Calculated properties

formula & symmetry & case & theory & remark & result \\
\hline
Na$_{2}$TlInI$_{4}$ & Imma, #74 & - & SCAN & doubtful: it includes the strain energy of another functional's geometry & formation energy -1.13 eV per atom \\
Mn$_{2}$Co$_{4}$AlSn & R$\bar{3}$m, #166 & - & DFT (PBEsol) & - & formation energy -0.22 eV per atom \\
RuNi$_{3}$Co$_{3}$Al & R3m, #160 & - & SevenNet-0 (machine-learned potential) & without LO-TO splitting & highest phonon wavenumber at q = 0 (without LO–TO splitting) 318 cm⁻¹ \\
MgSn2As2 & Cmc21 & +1% uniaxial strain along [100] & hybrid DFT (HSE06) & - & theoretical E$_{gap}$ 0.00 eV \\
AcCuF$_{6}$ & R$\bar{3}$m, #166 & - & DFT (r2SCAN) & not the ground state; doubtful & hole conductivity effective mass (directional harmonic mean) 1.559 m_0 \\
Sc$_{4}$BiTeSeS & P2/m, #10 & - & rSCAN & - & electronic density of states near the Fermi level (within about 0.2 eV) 0.491 states/eV per atom \\
Sc2PtGa & P4/mmm & - & MACE-MPA-0 (machine-learned potential) & without LO-TO splitting & highest phonon wavenumber at q = 0 (without LO–TO splitting) 211 cm⁻¹ \\
As$_{2}$O$_{3}$ & R3m, #160 & ε_[1$\bar{1}$00] = -1%, uniaxial & HSE06+D3 & - & electron effective mass 0.41 m_0 \\